First-principles data

Calculations on wurtzite AlN with Ga on 4.17% of the cation sites and Lu on 4.17% of the cation sites (stress-free, one quasi-random Al44Ga2Lu2N48 cell) with LDA (remark: the same calculation in r2SCAN+rVV10 missed its lab check) yield a k_t² of 8.3 %.